Within r²SCAN, TlNa₃F₆ (R3̄, No. 148) is found to have a conduction-band density-of-states effective mass of 0.83 m0, an effective DOS Nc (T = 300 K) of 1.9e+19 cm^-3, an energy of the next conduction band above the lowest one of 4.96 eV, an effective mass (holes) of 14 m0, a density of states effective mass of holes of 23 m0 and an effective DOS Nv (T = 300 K) of 2.8e+21 cm^-3.
Bi₄GeTe₆S (P3̄m1, No. 164) was studied in r2SCAN+rVV10, where its conduction-band density-of-states effective mass equals 0.54 m0, its effective DOS Nc (T = 300 K) equals 9.9e+18 cm^-3, its energy of the next conduction band above the lowest one equals 0.34 eV, its effective mass (holes) equals 0.32 m0, its density of states effective mass of holes equals 0.31 m0 and its effective DOS Nv (T = 300 K) equals 4.4e+18 cm^-3.
Within r2SCAN+U, Li4CoAlO6 (C2) is found to have a conduction-band density-of-states effective mass of 9.9 m0, an effective DOS Nc (T = 300 K) of 7.8e+20 cm^-3, an energy separation to the next conduction band of the same spin of 0.01 eV, an effective mass (holes) of 3.4 m0, a density of states effective mass of holes of 5.3 m0 and an effective DOS Nv (T = 300 K) of 3e+20 cm^-3.
Within r2SCAN+rVV10, C8H18N2O4 (C2/m) is found to have a conduction-band density-of-states effective mass of 4.4 m0, an effective DOS Nc (T = 300 K) of 2.3e+20 cm^-3, an energy of the next conduction band above the lowest one of 0.18 eV, an effective mass (holes) of 5.6 m0, a density of states effective mass of holes of 11 m0 and an effective DOS Nv (T = 300 K) of 8.6e+20 cm^-3.
Within r2SCAN+U, SnAl₂FeO₆ (P1, No. 1) is found to have a conduction-band density-of-states effective mass of 0.39 m0, an effective DOS Nc (T = 300 K) of 6.1e+18 cm^-3, an energy separation to the next conduction band of the same spin of 1.42 eV, an effective mass (holes) of 41 m0, a density of states effective mass of holes of 23 m0 and an effective DOS Nv (T = 300 K) of 2.8e+21 cm^-3.
TlCsSiS₃ (P1̄, No. 2) was studied in r2SCAN+rVV10, where its conduction-band density-of-states effective mass equals 1.8 m0, its effective DOS Nc (T = 300 K) equals 6.1e+19 cm^-3, its energy of the next conduction band above the lowest one equals 0.79 eV, its effective mass (holes) equals 1.4 m0, its density of states effective mass of holes equals 1.4 m0 and its effective DOS Nv (T = 300 K) equals 4.2e+19 cm^-3.
Within r2SCAN+rVV10, MgIn6Cl8 (R-3) is found to have a conduction-band density-of-states effective mass of 5.1 m0, an effective DOS Nc (T = 300 K) of 2.9e+20 cm^-3, an energy of the next conduction band above the lowest one of 0.09 eV, an effective mass (holes) of 1.7 m0, a density of states effective mass of holes of 5.6 m0 and an effective DOS Nv (T = 300 K) of 3.3e+20 cm^-3.
LaScSe3 (Pnma) was studied in r2SCAN+rVV10, where its conduction-band density-of-states effective mass equals 0.56 m0, its effective DOS Nc (T = 300 K) equals 1e+19 cm^-3, its energy of the next conduction band above the lowest one equals 0.35 eV, its effective mass (holes) equals 0.50 m0, its density of states effective mass of holes equals 0.56 m0 and its effective DOS Nv (T = 300 K) equals 1.1e+19 cm^-3.
AuMgF₆ (R3̄, No. 148) was studied in r²SCAN, where its conduction-band density-of-states effective mass equals 11 m0, its effective DOS Nc (T = 300 K) equals 9.6e+20 cm^-3, its energy separation to the next conduction band of the same spin equals 0.33 eV, its energy of the opposite-spin conduction band minimum above the CBM equals 0.07 eV, its effective mass (holes) equals 11 m0 and its density of states effective mass of holes equals 6.9 m0.
Within r2SCAN+rVV10, Y₂NdK₃Se₆ (C2/m, No. 12) is found to have a conduction-band density-of-states effective mass of 1.4 m0, an effective DOS Nc (T = 300 K) of 4.1e+19 cm^-3, an energy of the next conduction band above the lowest one of 0.36 eV, an effective mass (holes) of 0.73 m0, a density of states effective mass of holes of 1.4 m0 and an effective DOS Nv (T = 300 K) of 4.1e+19 cm^-3.
Mg₂LiKBr₆ (C2/c, No. 15) was studied in r2SCAN+rVV10, where its conduction-band density-of-states effective mass equals 0.39 m0, its effective DOS Nc (T = 300 K) equals 6.2e+18 cm^-3, its energy of the next conduction band above the lowest one equals 1.13 eV, its effective mass (holes) equals 13 m0, its density of states effective mass of holes equals 11 m0 and its effective DOS Nv (T = 300 K) equals 9.1e+20 cm^-3.
Ta₂CaBaO₇ (Immm, No. 71) was studied in r²SCAN, where its conduction-band density-of-states effective mass equals 1.4 m0, its effective DOS Nc (T = 300 K) equals 4.1e+19 cm^-3, its energy of the next conduction band above the lowest one equals 0.08 eV, its effective mass (holes) equals 2.2 m0, its density of states effective mass of holes equals 5.5 m0 and its effective DOS Nv (T = 300 K) equals 3.3e+20 cm^-3.
Within r2SCAN+U, InMnF₆ (P1̄, No. 2) is found to have a conduction-band density-of-states effective mass of 4.9 m0, an effective DOS Nc (T = 300 K) of 2.8e+20 cm^-3, an energy separation to the next conduction band of the same spin of 3.88 eV, an energy of the opposite-spin conduction band minimum above the CBM of 2.03 eV, an effective mass (holes) of 2.6 m0 and a density of states effective mass of holes of 1.8 m0.
Within r²SCAN, MoIn₂Ba₃O₉ (P3̄m1, No. 164) is found to have a conduction-band density-of-states effective mass of 8.9 m0, an effective DOS Nc (T = 300 K) of 6.7e+20 cm^-3, an energy of the next conduction band above the lowest one of 0.08 eV, an effective mass (holes) of 2.9 m0, a density of states effective mass of holes of 6.5 m0 and an effective DOS Nv (T = 300 K) of 4.1e+20 cm^-3.
Fe₂TlNaBr₈ (C2/m, No. 12) was studied in r2SCAN+U+rVV10, where its conduction-band density-of-states effective mass equals 24 m0, its effective DOS Nc (T = 300 K) equals 3e+21 cm^-3, its energy separation to the next conduction band of the same spin equals 0.00 eV, its effective mass (holes) equals 6.8 m0, its density of states effective mass of holes equals 7.0 m0 and its effective DOS Nv (T = 300 K) equals 4.7e+20 cm^-3.
InBiEu₂O₇ (Imma, No. 74) was studied in r²SCAN, where its conduction-band density-of-states effective mass equals 4.6 m0, its effective DOS Nc (T = 300 K) equals 2.5e+20 cm^-3, its energy separation to the next conduction band of the same spin equals 0.07 eV, its energy of the opposite-spin conduction band minimum above the CBM equals 1.16 eV, its effective mass (holes) equals 3.2 m0 and its density of states effective mass of holes equals 3.5 m0.
Within r²SCAN, PdGeF₆ (R3̄, No. 148) is found to have a conduction-band density-of-states effective mass of 21 m0, an effective DOS Nc (T = 300 K) of 2.3e+21 cm^-3, an energy separation to the next conduction band of the same spin of 0.05 eV, an effective mass (holes) of 19 m0, a density of states effective mass of holes of 28 m0 and an effective DOS Nv (T = 300 K) of 3.7e+21 cm^-3.
Na2AgRuF8 (Cmmm) was studied in r²SCAN, where its conduction-band density-of-states effective mass equals 4.3 m0, its effective DOS Nc (T = 300 K) equals 2.3e+20 cm^-3, its energy separation to the next conduction band of the same spin equals 0.22 eV, its effective mass (holes) equals 1.1 m0, its density of states effective mass of holes equals 7.2 m0 and its effective DOS Nv (T = 300 K) equals 4.8e+20 cm^-3.
PaCoLiO₄ (Imma, No. 74) was studied in r2SCAN+U, where its conduction-band density-of-states effective mass equals 15 m0, its effective DOS Nc (T = 300 K) equals 1.5e+21 cm^-3, its energy separation to the next conduction band of the same spin equals 0.00 eV, its effective mass (holes) equals 3.1 m0, its density of states effective mass of holes equals 6.9 m0 and its effective DOS Nv (T = 300 K) equals 4.5e+20 cm^-3.
Within r2SCAN+rVV10, C₁₆H₁₃N₃O₃ (R3, No. 146) is found to have a conduction-band density-of-states effective mass of 4.7 m0, an effective DOS Nc (T = 300 K) of 2.5e+20 cm^-3, an energy of the next conduction band above the lowest one of 0.18 eV, an effective mass (holes) of 11 m0, a density of states effective mass of holes of 9.6 m0 and an effective DOS Nv (T = 300 K) of 7.5e+20 cm^-3.
Within r2SCAN+U, CrGaO₃ (C2/c, No. 15) is found to have a conduction-band density-of-states effective mass of 4.7 m0, an effective DOS Nc (T = 300 K) of 2.5e+20 cm^-3, an energy separation to the next conduction band of the same spin of 0.15 eV, an effective mass (holes) of 17 m0, a density of states effective mass of holes of 19 m0 and an effective DOS Nv (T = 300 K) of 2.1e+21 cm^-3.
AcP₅ (P2₁/m, No. 11) was studied in r²SCAN, where its conduction-band density-of-states effective mass equals 0.58 m0, its effective DOS Nc (T = 300 K) equals 1.1e+19 cm^-3, its energy of the next conduction band above the lowest one equals 0.81 eV, its effective mass (holes) equals 0.72 m0, its density of states effective mass of holes equals 0.98 m0 and its effective DOS Nv (T = 300 K) equals 2.4e+19 cm^-3.
Within r²SCAN, CuK₂RbF₈ (P2/m, No. 10) is found to have a conduction-band density-of-states effective mass of 22 m0, an effective DOS Nc (T = 300 K) of 2.6e+21 cm^-3, an energy separation to the next conduction band of the same spin of 0.53 eV, a density of states effective mass of holes of 25 m0, an effective DOS Nv (T = 300 K) of 3.2e+21 cm^-3 and an energy separation to the next valence band of the same spin of 0.39 eV.
RuK₂Cl₂F₄ (C2/m, No. 12) was studied in r²SCAN, where its conduction-band density-of-states effective mass equals 19 m0, its effective DOS Nc (T = 300 K) equals 2.1e+21 cm^-3, its energy separation to the next conduction band of the same spin equals 0.00 eV, its effective mass (holes) equals 46 m0, its density of states effective mass of holes equals 14 m0 and its effective DOS Nv (T = 300 K) equals 1.4e+21 cm^-3.